WC predicts that Ti₂NbC₂Si (P6₃mc) (remark: doubtful: it includes the strain energy of another functional's geometry) has a ΔH_f of -0.85 eV atom⁻¹.

vdW-DF3-opt1 predicts that Pt₃TeS₂Se₃ (Cm) (remark: doubtful: it includes the strain energy of another functional's geometry) has a ΔH_f of -0.39 eV atom⁻¹.

optB86b-vdW gives RuCu₃ (Cmmm) a ΔH_f of 0.17 eV atom⁻¹.

PET-OMat-S (machine-learned potential) predicts that Y₄Co₂Pt₂BC (I4/mmm) has a ΔH_f of -0.61 eV atom⁻¹.